- Ba2ScTaO6 (P4/mmm): WC (remark: doubtful: it includes the strain energy of another functional's geometry) heat of formation -3.37 eV/atom
- C₈H₆Cl₂N₂ (Pca2₁): DFT (LDA) (remark: doubtful: it includes the strain energy of another functional's geometry) heat of formation -0.15 eV/atom
- Mg₂NF (Fd-3m): PET-MAD-S 1.6 (machine-learned potential) heat of formation -1.96 eV/atom
- ZrTe (Fm-3m): DFT-r2SCAN heat of formation -0.61 eV/atom
- LaNiO₆Cl (P312): DFT-HSE06 (remark: not the ground state) heat of formation -0.92 eV/atom
- GeTa₂Se₄ (C2/m): BEEF-vdW (remark: doubtful: it includes the strain energy of another functional's geometry) heat of formation -0.53 eV/atom
- Zr3Hf5Si8 (Pm): mBEEF (remark: doubtful: it includes the strain energy of another functional's geometry) heat of formation -0.82 eV/atom
- Zn₄NiAgGa₂ (P4/mmm): DFT-HSE06 (remark: doubtful: it includes the strain energy of another functional's geometry) heat of formation 0.01 eV/atom